Calculated properties

Crystal, Symmetry, Method, Result
Mn1 Te4 Zn3, No. 111, LDA, largest spin moment on one atom 4.011 μB
VNbP2, Pmc21, PET-MAD-S 1.6 (machine-learned potential), shear modulus (Hill average) 99.52 GPa; Young's modulus (Hill average) 240.0 GPa; Poisson's ratio (Hill average) 0.206; longitudinal speed of sound in a polycrystal 6.831 km/s; transverse speed of sound in a polycrystal 4.157 km/s; elastic Debye temperature 556.4 K